{"formula": "vacant oxygen site near the boundary between the Al2O3 overlayer and indium-terminated InP(001)", "case": "1.1 Å into the amorphous Al2O3 from interface 1, the upper cation-terminated (001) face of InP against Al2O3, at a site bonded to 2 Al + 1 In", "xc": "HSE06", "remark": "one site in one model; this method missed its lab check", "vertical CTL from q = +1 to q = 0 with respect to the InP VBM [eV]": 1.66, "energy gained by relaxing the defect in charge state 0 from the geometry of charge state +1 [eV]": 0.50, "vertical CTL from q = 0 to q = +1 with respect to the InP VBM [eV]": 0.53, "energy gained by relaxing the defect in charge state +1 from the geometry of charge state 0 [eV]": 0.64, "mass-weighted atomic displacement on charge capture or emission, ΔQ (+1/0) [amu^½ Å]": 6.4}